Simulation summary

Compound; Symmetry; Method; Result
TaPt4; C2/m; DFT-r2SCAN; density of states within about 0.4 eV of the Fermi energy 0.931 states/eV per atom
tetragonal Co9B2Si4; I-42m; DFT (LDA); "density of states within about 0.4 eV of the Fermi energy 0.857 states/eV per atom; spin polarisation in the vicinity of the Fermi level -19.61 %; largest atomic spin magnetic moment 0.392 μB"